Mn₂Ir (0 1 0) (space group Cmcm) (Mn termination above Ir) was studied in DFT-r2SCAN, where its moment within spheres of topmost atoms (Mn) equals 4.14 μB.
The (0001) surface of MnWO3 (space group R-3) (ending in Mn over 3 O) was studied in r2SCAN+U, where its moment within spheres of topmost atoms (Mn) equals 3.85 μB and its moment within spheres of topmost atoms (W) equals 0.90 μB.
Within r2SCAN+U, Y₂CuFeO₆ (1 0 -1) (space group P2₁/c) (2 O termination above O) is found to have a moment within spheres of topmost atoms (Cu) of 0.18 μB and a moment within spheres of topmost atoms (Fe) of 3.66 μB.
Within DFT-r2SCAN, NpAu₂Si₂ (1 0 1) (space group I4/mmm) (half a layer of Np termination above Au) is found to have a moment within spheres of topmost atoms (Np) of 3.82 μB.
EuPd₂P₂ (1 0 1) (space group I4/mmm) (half a layer of Eu termination above Pd) was studied in DFT-r2SCAN, where its moment within spheres of topmost atoms (Eu) equals 6.85 μB.
Within r2SCAN+U, MgCoP₄O₁₂ (1 0 0) (space group C2/c) (O (out of PO) termination above half a layer of Co, O, P (out of PO) and O) is found to have a moment within spheres of topmost atoms (Co) of 2.39 μB.
The (10-2) surface of Ti2Te3 (space group P21/m) (ending in Te over Te, Ti and Ti) was studied in r2SCAN+rVV10, where its moment within spheres of topmost atoms (Ti) equals 0.61 μB.
Within DFT-r2SCAN, AgNi(SO₄)₂ (0 0 1) (space group P-1) (half a layer of Ag termination above O) is found to have a moment within spheres of topmost atoms (Ag) of 0.23 μB and a moment within spheres of topmost atoms (Ni) of 1.72 μB.
AgB₂S₄O₁₆ (1 0 0) (space group P-1) (O termination above SO₂) was studied in DFT-r2SCAN, where its moment within spheres of topmost atoms (Ag) equals 0.52 μB.
The (31-1) surface of C6H8MnO4 (space group C2/c) (ending in H (out of HCO) over O (out of H2O), H, H (out of HC), C (out of HC), 2 H (out of H2O), C, H, CO (out of HCO) and MnHC2) was studied in r2SCAN+rVV10, where its moment within spheres of topmost atoms (Mn) equals 4.09 μB.
Y₂Co₇ (0001) (space group R-3m) (half a layer of Co termination above Y) was studied in DFT-r2SCAN, where its moment within spheres of topmost atoms (Co) equals 1.92 μB and its moment within spheres of topmost atoms (Y) equals 0.30 μB.
Sc₂Co₃Ir (10-11) (space group R-3m) (half a layer of Co termination above Sc) was studied in DFT-r2SCAN, where its moment within spheres of topmost atoms (Co) equals 2.01 μB.
The (001) surface of Pd(AsF6)2 (space group P-1) (ending in F over F, F and As) was studied in r2SCAN+rVV10, where its moment within spheres of topmost atoms (Pd) equals 1.47 μB.
PuCl₃ (10-10) (space group P6₃/m) (Cl termination above Cl and Pu) was studied in DFT-r2SCAN, where its moment within spheres of topmost atoms (Pu) equals 4.77 μB.
TiW (1 1 1) (space group Fd-3m) (Ti termination above W) was studied in DFT-r2SCAN, where its moment within spheres of topmost atoms (Ti) equals 1.10 μB.
Within DFT-r2SCAN, the (510) surface of Ni3Pd7 (space group C2/m) (ending in Ni3Pd7 over Ni3Pd7) is found to have a moment within spheres of topmost atoms (Pd) of 0.27 μB and a moment within spheres of topmost atoms (Ni) of 1.21 μB.